{"compound": "Ba2GaAsO", "space_group": "P-1", "system": "neutral As vacancy, 30-atom cell, from the pure elements", "method": "vdW-DF2", "remark": "doubtful: it includes the strain energy of another functional's geometry", "formation energy [eV]": 2.80}